Measurements on unstrained BaB2O4 (R3c) find a refractive index of 1.67 (single crystal). Measurements on unstrained BaB2O4 (β, R3c) find a size of the birefringence of 0.113 (single crystal, at 1014 nm). DFT-PBEsol predicts that BaB2O4 (space group R3c) (+2% uniaxial strain along [0001], other dimensions held) has a min. optical phonon freq. at Γ (imag. as negative) of 47.12 1/cm, an average ε_∞ of 2.841, an isotropically averaged refractive index n(λ → ∞) of 1.686 and a Δn (n_e − n_o) of -0.136.

DFT-PBEsol gives Y2Mn3NiSi4 (space group P-4m2) a min. optical phonon freq. at Γ (imag. as negative) of 127.9 1/cm.

PET-OMat-S (machine-learned potential) gives Al4 Mn1 Rh2 (space group R-3m) a min. optical phonon freq. at Γ (imag. as negative) of 107.5 1/cm.

DFT-PBEsol predicts that Al3 Pt2 (space group P-3m1) has a min. optical phonon freq. at Γ (imag. as negative) of 111.3 1/cm.

DFT-PBEsol gives Ge1 Sb2 Se2 Te2 (space group R-3m) a min. optical phonon freq. at Γ (imag. as negative) of -68.43 1/cm.

Experiment gives Ta2O5 (phase not stated) an electronic permittivity of 4.84 (refractive index squared) and a refractive index of 2.28 (at 400 nm). DFT-PBEsol predicts that ditantalum pentoxide (space group I4/mmm) has a min. optical phonon freq. at Γ (imag. as negative) of -176.9 1/cm, an average ε_∞ of 4.195 and an isotropically averaged refractive index n(λ → ∞) of 2.048.

LDA+SOC predicts that UNi5 (space group F-43m) (+3% biaxial strain in the (001) plane) has a min. optical phonon freq. at Γ (imag. as negative) of 76.78 1/cm.

MACE-MPA-0+D3(BJ) (machine-learned potential) predicts that RbGaAsH (space group P63mc) has a min. optical phonon freq. at Γ (imag. as negative) of 46.55 1/cm.